Calculated properties

r²SCAN on HSE06 geometries predicts that Mn substituting for Ga neighboring Si substituting for Ga in gallium nitride (charge 0, spin 5/2, about Cs symmetry, nucleus: Mn with 4 N at 2.07 to 2.13 Å, part of the defect and with the most spin) (remark: transition-metal guests' couplings missed their lab check; the orbital term is left out, and may be large) has an isotropic hyperfine constant a of ⁵⁵Mn of -74.4 MHz and an A_aniso(⁵⁵Mn) (A∥ = A_iso + 2A_aniso) of -1.04 MHz.